DFT results

According to DD-PBE0 on HSE06 geometries, F on O's site next to Hf on Y's site in cubic Y2O3 [Ia-3] (charge -1, spin 1/2, on the Y site with 6 O at a mean 2.28 Å, about C1 symmetry, nucleus: Y with 6 O at 2.23 to 2.36 Å, 3.76 Å from the atom with the most spin) (remark: hardly checked against measurements for such a metal; the orbital term is left out, and may be large; the isotropic part lacks core polarization) has a ⁸⁹Y isotropic hyperfine coupling constant of -17.9 MHz and an anisotropic ⁸⁹Y hyperfine parameter b (A∥ = a + 2b) of -2.53 MHz. According to DD-PBE0 on HSE06 geometries, Y on Hf's site next to Y on Hf's site in HfO2 [Pca21] (charge -1, spin 1/2, about C1 symmetry, nucleus: Y with 7 O at 2.19 to 2.33 Å, part of the defect, 3.86 Å from the atom with the most spin) (remark: this charge is never the stable one; the electron may be partly the host's own; the isotropic part lacks core polarization) has a ⁸⁹Y isotropic hyperfine coupling constant of 0.49 MHz and an anisotropic ⁸⁹Y hyperfine parameter b (A∥ = a + 2b) of -0.04 MHz.